First-principles data

We ran r2SCAN+rVV10 on CoAl(110) on a V-terminated aluminium diboride-type VB2(0001) substrate and found that its contact angle is 23 °.
We ran r2SCAN+SOC on Mn2Rb3GeCl9 (#164) and found that its m_orb(Mn) for M ∥ c is 0.005 μ_B and its orbital moment of Mn for a-axis magnetisation is 0.005 μ_B.
We ran r2SCAN+U+rVV10 shifted to the HSE06 gap on CoK2Br5 (#107) and found that its 589 nm absorption coefficient due to k-conserving transitions is 10 per μm.
We ran r2SCAN on the 197Au nuclear gamma resonance (NGR) spectrum of Au2La (#141) and found that its Au quadrupole splitting is 3.76 mm/s, its Au-site Vzz is 30.8 ×10²¹ V/m² and its ηQ(Au) is 0.99.
We ran r2SCAN+SOC on GaV4Ti (#65) and found that its magnetocrystalline anisotropy coefficient is 0.0059 MJ/m³ and its magnetic anisotropy ΔE is 0.0008 meV per magnetic atom.
When Fe3Ba4O10 (#64) is calculated with r2SCAN+U shifted to the HSE06 gap, the refractive index for 589 nm light polarised parallel to the a-axis is 1.62, the RI at 589 nm (along b) is 3.51 and the index of refraction for c-polarized light (589 nm) is 1.61.
We ran HSE06+SOC on electrons in WMo2Se2S4 (P3m1) and found that its maximum PF/τ at 300 K is 5.7 ×10¹⁰ W/(m K² s), its maximum PF/τ at 600 K is 15 ×10¹⁰ W/(m K² s) and its maximum PF/τ at 900 K is 25 ×10¹⁰ W/(m K² s).
When Pt2Ni7Ca3 (#166) is calculated with r2SCAN+SOC, the m_orb(Pt) for M ∥ c is 0.039 μ_B and the orbital moment of Pt for a-axis magnetisation is 0.058 μ_B.
When MnTiY2Si2 (#115) is calculated with r2SCAN+SOC, the magnetocrystalline anisotropy coefficient is 0.23 MJ/m³, the magnetic anisotropy ΔE is 0.17 meV per magnetic atom and the spin magnetisation is 0.09 T.
When the 197Au nuclear gamma resonance (NGR) spectrum of AuPdCa4 (#123) is calculated with r2SCAN, the Au quadrupole splitting is -0.36 mm/s, the Au-site Vzz is -3.37 ×10²¹ V/m² and the ηQ(Au) is 0.00.
When PuCa2KBr8 (#10) is calculated with HSE06, the theoretical direct gap Eg^dir is 3.42 eV.
We ran r2SCAN with HSE06 band edges on interstitial Ca in B1 CaO (in the growth that favours it most) (remark: further charges may be stable) and found that its defect formation energy at the valence band maximum (q = +2) is -1.42 eV.
We ran r2SCAN+rVV10 on AuAgTeSe3 (#11) and found that its Au-site Vzz is 21.6 ×10²¹ V/m², its ηQ(Au) is 0.04, its magnitude of e²qQ/h at the Au site is 286 MHz and its highest NQR transition frequency for Au is 143 MHz.
When MgSb (#62) is calculated with r2SCAN+rVV10, the visible light transmission (VLT) through a 10 nm film is 48 %.
When electrons in Ba3(BO3)As (P63/mmc) is calculated with r2SCAN+SOC, the Seebeck coefficient S at T = 600 K and doping concentration 1e+21 cm⁻³ is -132 μV K⁻¹.
When the 197Au nuclear gamma resonance (NGR) spectrum of Au4Mg2Ca (#139) is calculated with r2SCAN, the Au quadrupole splitting is 1.57 mm/s, the Au-site Vzz is 14.5 ×10²¹ V/m² and the ηQ(Au) is 0.37.